Crystal & Case & Functional & Remark & avg. NN bond length at the Hf atom [Å] & Shortest Hf nearest-neighbor distance [Å] & Longest bond distance from Hf to its first coordination shell [Å] & Hf offset from the regular lattice position [Å] & Mean undoped-host bond length at the substitution site [Å] \\
\hline
α-Ga2O3 (R-3c) with Hf on 3.12% of the Ga sites (1.3×10²¹ cm⁻³) & periodic array of neutral dopants, at the undoped r2SCAN lattice, site symmetry 3 & r²SCAN & not checked against measurements & 2.057 & 1.990 & 2.123 & 0.02 & 1.999 \\